Calculations on the Ga-Ga pair (Ga_As–Ga_As) in ZB GaAs (charge +1, spin 1/2, about Cs symmetry, nucleus: As with 4 Ga at 2.45 to 2.47 Å, 3.39 Å from the atom with the most spin, mean of 2 alike) with HSE06 (remark: the ground state is unsure) yield a quadrupole coupling constant e²qQ/h of ⁷⁵As of 47.7 MHz, a η of 0.64, a spin density integrated over the atom's Voronoi cell of 0.060 electrons, a l = 0 projected spin population in the atom's PAW sphere of 0.003 electrons, an integrated p spin density inside the atomic PAW sphere of 0.032 electrons and a d contribution to the site's PAW-sphere spin magnetisation of 0.001 electrons.